Calculated properties

Task: estimate the r2SCAN result for CaSn2Te3 (space group P-3m1) (+1% biaxial strain in the (0001) plane).
Answer: me* 0.19 m_0

Task: estimate the PBEsol result for the lead cadmium selenide PbCdSe2 (space group Pmc21, orthorhombic).
Answer: me* 0.45 m_0